{"formula": "amorphous In-Zn mixed oxide with a molar In-to-Zn ratio of 1:3", "case": "O atom (bonded to 2 In and 2 Zn; 2.75 Å from the defect) at interstitial H (charge +1; as a hydroxyl; nearest metals Zn at 2.1 Å, Zn at 2.4 Å, In at 2.6 Å, In at 2.7 Å and Zn at 2.7 Å)", "xc": "HSE06 on r2SCAN geometries", "remark": "such values missed their lab check; a learned potential made the glass; includes a lasting rearrangement of the glass", "nuclear quadrupole coupling constant C_Q of ¹⁷O [MHz]": 2.54}